{"compound": "tetragonal TaCu2Zn3", "space_group": "No. 123", "method": "DFT (PBEsol)", "basal-plane resistivity scaling figure of merit (ρ0λ) [10⁻¹⁶ Ω m²]": 8.758, "ρ0λ along c [10⁻¹⁶ Ω m²]": 14.16, "Poisson's ratio (Hill)": 0.333, "polycrystalline longitudinal sound velocity [km/s]": 4.651, "speed of sound (shear waves, polycrystal) [km/s]": 2.329, "Debye temperature from elastic constants [K]": 327.9}
{"compound": "tetragonal BaAuZn2Sn", "space_group": "No. 107", "method": "r2SCAN meta-GGA", "remark": "without LO-TO splitting", "maximum zone-center phonon frequency (no LO-TO splitting) [cm^-1]": 160}